PET-OMat-S (machine-learned potential) run on LiMgSeI in R3m finished: compression modulus = 28 GPa
GGA-PBEsol run on Ni3In2Sb in P6/mmm finished: compression modulus = 123 GPa
GGA-PBEsol run on rhombohedral strontium cadmium tin oxide SrCdSn2O6 in R3, #146 finished: compression modulus = 126 GPa
MACE-MPA-0 (machine-learned potential) run on monoclinic tungsten hafnium vanadium oxide WHfVO6 in P2, #3 (remark: doubtful: it relaxed to a cell whose proportions differ from the given one's by over 8%) finished: compression modulus = 16 GPa
MACE-MPA-0 (machine-learned potential) run on rhombohedral Pb2AsI in R3m, #160 finished: compression modulus = 28 GPa
PET-OMat-S (machine-learned potential) run on Mg5S2SeTe2 in R3m finished: compression modulus = 42 GPa
PET-OMat-S (machine-learned potential) run on cubic beryllium zinc sulfide BeZn3S4 in P-43m, #215 finished: compression modulus = 74 GPa
GGA-PBEsol run on tetragonal Rb2AsBr5 in I4mm, #107 finished: compression modulus = 11 GPa
PET-OMAD-S (machine-learned potential) run on monoclinic ordered PtSi0.75Ge0.25 in Pm, #6 finished: compression modulus = 180 GPa
PET-OMat-S (machine-learned potential) run on rhombohedral AlGa2B2P5 in R3m, #160 finished: compression modulus = 99 GPa
GGA-PBEsol run on Au10ZnAg in C2/m finished: compression modulus = 165 GPa
GGA-PBEsol run on trigonal Na6OS2 in P-3m1, #164 finished: compression modulus = 34 GPa
PET-MAD-S 1.6 (machine-learned potential) run on tetragonal ordered Zr0.25Hf0.75N in I4/mmm, #139 finished: compression modulus = 225 GPa
GGA-PBEsol run on triclinic ZnMg3Si4As8 in P1, #1 finished: compression modulus = 65 GPa
PET-OMat-S (machine-learned potential) run on monoclinic cesium thallium gallium selenide Cs2TlGaSe6 in Cm, #8 finished: compression modulus = 13 GPa
PET-OMat-S (machine-learned potential) run on orthorhombic Ga3SeP2 in Immm, #71 finished: compression modulus = 74 GPa